{"compound": "La4N2O3", "space_group": "C2/m", "method": "DFT (r2SCAN)", "ΔHf [eV/atom]": -2.70}
{"compound": "MgSc2Hf", "space_group": "R-3m", "system": "(10-10) surface, 4.6 Å film", "method": "DFT (PBEsol)", "average DOS within approximately ±0.2 eV of the Fermi level [states/eV per atom]": 1.777}
{"compound": "ScIn", "space_group": "P4/mmm, tetragonal", "system": "neutral missing Sc atom (v_Sc), 32 atoms per supercell", "method": "hybrid DFT (HSE06)", "average DOS within approximately ±0.4 eV of the Fermi level [states/eV per atom]": 0.583}
{"compound": "PVS4", "space_group": "P-1", "system": "neutral S interstitial, 36-atom cell, from the pure elements", "method": "rVV10", "remark": "doubtful", "defect formation energy [eV]": 0.86}
{"compound": "Sb4S3SeTe2", "space_group": "R3m", "system": "I substituting for S (site 2 of 3), 16.7% I", "method": "rVV10", "lattice constant a [angstrom]": 4.130, "lattice parameter c [angstrom]": 59.94, "average distance from the impurity site to the 3 nearest atoms [angstrom]": 3.238, "relative change in mean atomic volume [%]": 3.979}
{"compound": "Sc3HfZr2Ir6", "space_group": "Cmmm, orthorhombic", "method": "DFT (r2SCAN)", "average bond length from Zr to its 14 closest atoms [angstrom]": 3.008}
{"compound": "Cs2RbGaF6", "space_group": "Fm-3m, cubic", "system": "(110)-oriented surface, 9.7 Å thick layer", "method": "DFT (r2SCAN)", "calculated E_gap [eV]": 6.05}
{"compound": "Sc6P3As2Sb", "space_group": "P-1, triclinic", "system": "Hf-on-Sc substitution (Hf_Sc) (next to 2 As, 3 P and 1 Sb), 1 out of 18", "method": "TM", "average DOS within approximately ±0.4 eV of the Fermi level [states/eV per atom]": 0.178}
{"compound": "SrMgZn", "space_group": "P31m, trigonal", "system": "neutral missing Mg atom (v_Mg), 27-atom host supercell, chemical potentials taken from the elemental phases", "method": "DFT (r2SCAN)", "defect formation energy [eV]": 0.81}
{"compound": "Zr3Ir2PdAl3", "space_group": "P-62m, hexagonal", "method": "DFT (PBEsol)", "volume [A^3/atom]": 17.1}
{"compound": "tetragonal barium dioxide", "system": "Si-on-O substitution (Si_O), 1 out of 16", "method": "hybrid DFT (HSE06)", "remark": "doubtful", "calculated largest gap near EF [eV]": 1.564}
{"compound": "BaSr2Ga2Si2", "space_group": "Immm", "method": "DFT (PBEsol)", "K0 [GPa]": 46}
{"compound": "La4RhPd", "space_group": "P4/mcc", "system": "(101) surface, 4.7 Å film", "method": "DFT (PBEsol)", "surface energy [J m⁻²]": 0.81}
{"compound": "BaPtGa2", "space_group": "R-3m, rhombohedral", "system": "(11-20)-oriented surface, 6.4 Å thick layer", "method": "DFT (r2SCAN)", "remark": "doubtful", "average DOS within approximately ±0.2 eV of the Fermi level [states/eV per atom]": 0.861}
{"compound": "TaSiC2", "space_group": "R3m, rhombohedral", "method": "DFT (r2SCAN)", "lattice constant a [angstrom]": 3.203, "lattice parameter c [angstrom]": 16.59}
{"compound": "HfWO4", "space_group": "Cmmm, orthorhombic", "system": "(100)-oriented surface, 13.5 Å thick layer", "method": "rev-vdW-DF2", "work function [eV]": 4.90}